Calculations on Mo₂Pr₂O₇ (space group I4₁/a) with r2SCAN+U (remark: 4f moments left out) yield a net magnetic moment of 0.36 μB per atom.